## BaAgSO (space group Pmmm)
GGA-PBEsol results
remark: doubtful: the cell and its end members may not have kept one structure
energy of mixing ΔE_mix (reference states: BaAgO2 and BaAgS2, both in space group P4/mmm): 184.1 meV per atom